DFT results

An O atom (bonded to 3 In and 1 Zn; 3.84 Å from the defect) at an O vacancy (charge 0; the missing O was bonded to 1 In, 1 Ga and 1 Zn; nearest metals Zn at 1.7 Å, In at 1.7 Å, Ga at 2.8 Å, In at 3.1 Å and Ga at 3.3 Å) in low-density non-crystalline InGaZnO4 (mass density 5.24 g/cm³) was studied in HSE06 on r2SCAN geometries (remark: such values missed their lab check; a learned potential made the glass), where its ¹⁷O quadrupole coupling constant (C_Q) equals 2.48 MHz.